cyclo[CH(O)CH2CH2CHCHCH2CH2CH] adsorbed on Ir(100) by rev-vdW-DF2 (remark: some starts fell apart, so it may be short-lived) => closest O(ads)–Ir(surf) contact 2.07 Å, closest C(ads)–Ir(surf) contact 2.09 Å, closest H(ads)–Ir(surf) contact 1.91 Å, O–C bond length in the adsorbate 1.44 Å, d_max(C-C) within the adsorbate 1.56 Å, longest C-H bond length in the adsorbate 1.17 Å